DFT (PBEsol) run on Ba3Sr (space group Cmcm), neutral Ba vacancy (next to 4 Ba and 4 Sr), 32-atom cell, Sr-rich finished: defect formation energy = 1.08 eV
DFT (LDA) run on monoclinic Cs1 Rb1 Te3 (space group Cc, No. 9), neutral Cs on the Rb site (Cs(Rb)), 30-atom supercell, elemental reference states (remark: doubtful: it includes the strain energy of another functional's geometry) finished: defect formation energy = -0.16 eV
DFT (LDA) run on tetragonal Ga6 Mg1 Zr1 (space group P4/mmm, No. 123), neutral Mg on the Ga site (Mg(Ga)) (site 1 of 2), 32-atom supercell, elemental reference states (remark: doubtful: it includes the strain energy of another functional's geometry) finished: defect formation energy = 0.07 eV
r2SCAN+SOC run on trigonal In3 N2 P1 (space group P3m1, No. 156), neutral vacant N site (Va(N)) (site 2 of 4), 36-atom supercell, elemental reference states (remark: doubtful: it includes the strain energy of another functional's geometry) finished: defect formation energy = 1.16 eV
PET-OMat-S (machine-learned potential) run on trigonal Ba1 P2 Pt2 Y1 (space group P-3m1, No. 164), neutral P self-interstitial (P(i)), 24-atom supercell, elemental reference states finished: defect formation energy = 1.30 eV
PET-MAD-S 1.6 (machine-learned potential) run on MgSc2In (space group Pmmm), neutral Sc vacancy, 32-atom cell, from the pure elements finished: defect formation energy = 1.69 eV
SevenNet-l3i5 (machine-learned potential) run on orthorhombic Hf1 La2 O5 (space group Cmcm, No. 63), neutral La on the Hf site (La(Hf)), 48-atom supercell, elemental reference states finished: defect formation energy = 2.48 eV
DFT (r2SCAN) run on hexagonal Ba1 Bi1 Cu1 (space group P63/mmc, No. 194), neutral vacant Cu site (Va(Cu)), 24-atom supercell, elemental reference states finished: defect formation energy = -0.07 eV
DFT (PBEsol) run on tetragonal P1 Pt5 Ti1 (space group P4/mmm, No. 123), neutral vacant Ti site (Va(Ti)), 28-atom supercell, elemental reference states finished: defect formation energy = 2.59 eV
BEEF-vdW run on Mo2 Nb1 Se6, neutral Nb on the Mo site (Nb(Mo)) (site 2 of 2) in a sheet, 27-atom supercell, elemental reference states (remark: doubtful: it includes the strain energy of another functional's geometry) finished: defect formation energy = -0.46 eV
DFT (PBEsol) run on HfPtGe (space group Pnma), neutral Pt interstitial, 24-atom cell, from the pure elements finished: defect formation energy = 4.52 eV
DFT (PBEsol) run on infinite-layer CaCuO2, neutral Li interstitial (Li(i)), 32-atom supercell, elemental reference states finished: defect formation energy = 0.11 eV
hybrid DFT (HSE06) run on triclinic As1 Ta3 (space group P1, No. 1), neutral C interstitial (C(i)), 32-atom supercell, As-rich conditions (remark: doubtful: it includes the strain energy of another functional's geometry) finished: defect formation energy = 0.68 eV
DFT (PBEsol) run on Sr2Ca2Au (space group C2/m), neutral Au vacancy, 30-atom cell, from the pure elements finished: defect formation energy = 1.86 eV
DFT (r2SCAN) run on tetragonal Mn1 Nb1 Pt14 (space group P4/mmm, No. 123), neutral vacant Pt site (Va(Pt)) (site 2 of 5), 32-atom supercell, elemental reference states finished: defect formation energy = 0.88 eV
MS1 run on hexagonal Al6 Ba1 Pt4 (space group P-6m2, No. 187), neutral vacant Al site (Va(Al)) (11-fold site), 33-atom supercell, elemental reference states (remark: doubtful: it includes the strain energy of another functional's geometry) finished: defect formation energy = 2.81 eV
SevenNet-l3i5 (machine-learned potential) run on tetragonal Cr4 Cu1 S8 Zn1 (space group I-4m2, No. 119), neutral vacant S site (Va(S)) (next to 3 Cr and 1 Cu), 28-atom supercell, elemental reference states finished: defect formation energy = 2.27 eV
DFT (PBEsol) run on HfCo4Al3 (space group P4/mmm), neutral Co-on-Hf antisite, 32-atom cell, from the pure elements finished: defect formation energy = 1.85 eV
DFT (PBEsol) run on tetragonal Cd6 Cu1 In1 O8 (space group P-42m, No. 111), neutral vacant O site (Va(O)) (next to 3 Cd and 1 In), 32-atom supercell, elemental reference states (remark: doubtful: it relaxed to a cell whose proportions differ from the given one's by over 8%) finished: defect formation energy = 2.94 eV
DFT (LDA) run on ZrNi3Ge2Si2 (space group Pm), neutral Ge vacancy (10-fold site), 32-atom cell, from the pure elements (remark: doubtful: it includes the strain energy of another functional's geometry) finished: defect formation energy = 0.67 eV
DFT (r2SCAN) run on rhombohedral Cd2 Mg2 O7 Zn3 (space group R3m, No. 160), neutral vacant Cd site (Va(Cd)) (site 2 of 2), 42-atom supercell, elemental reference states (remark: doubtful) finished: defect formation energy = 5.04 eV
DFT (PBEsol) run on MoIrSi (space group Pnma), neutral Mo-on-Ir antisite, 24-atom cell, from the pure elements finished: defect formation energy = 1.46 eV
hybrid DFT (HSE06) run on rhombohedral Au3 Ni8 Sc1 (space group R3m, No. 160), neutral Sc on the Au site (Sc(Au)) (next to 3 Au, 12 Ni and 1 Sc), 36-atom supercell, elemental reference states (remark: doubtful: it includes the strain energy of another functional's geometry) finished: defect formation energy = -2.48 eV
DFT (r2SCAN) run on Y4Bi3 (space group I-43d), neutral Y-on-Bi antisite, 28-atom cell, Y-rich finished: defect formation energy = 1.62 eV
r2SCAN+rVV10 run on tetragonal Co2 Mg1 V1 (space group P4/mmm, No. 123), neutral Co on the vanadium site (Co(V)), 32-atom supercell, elemental reference states (remark: doubtful: it includes the strain energy of another functional's geometry) finished: defect formation energy = 0.77 eV
DFT (LDA) run on Sb6S4Te5, neutral Sb vacancy (site 5 of 6) in a sheet, 30-atom cell, from the pure elements (remark: doubtful: it includes the strain energy of another functional's geometry) finished: defect formation energy = 1.70 eV
PET-OMat-S (machine-learned potential) run on tetragonal Ca1 Ge1 Pd2 Si1 (space group P4/nmm, No. 129), neutral vacant Ca site (Va(Ca)), 30-atom supercell, elemental reference states finished: defect formation energy = 3.11 eV
r2SCAN-L run on rhombohedral Al3 Ga1 Pd4 (space group R3, No. 146), neutral vacant Ga site (Va(Ga)), 32-atom supercell, elemental reference states (remark: doubtful: it includes the strain energy of another functional's geometry) finished: defect formation energy = 1.86 eV
DFT (PBEsol) run on rhombohedral Al1 Ga1 S3 (space group R32, No. 155), neutral vacant Ga site (Va(Ga)), 40-atom supercell, elemental reference states finished: defect formation energy = 4.63 eV
DFT (r2SCAN) run on In5GaAs3Sb3 (space group Cm), neutral Ga interstitial, 36-atom cell, from the pure elements (remark: doubtful) finished: defect formation energy = 1.42 eV
r2SCAN+D3(BJ) run on orthorhombic Ba1 Cu1 K2 N6 O12 (space group Fmmm, No. 69), neutral vacant K site (Va(K)), 44-atom supercell, elemental reference states (remark: doubtful: it includes the strain energy of another functional's geometry) finished: defect formation energy = 3.75 eV
DFT (PBEsol) run on tetragonal Co1 Ir2 Rh9 (space group P4/mmm, No. 123), neutral vacant Ir site (Va(Ir)), 48-atom supercell, elemental reference states (remark: not the ground state) finished: defect formation energy = 1.78 eV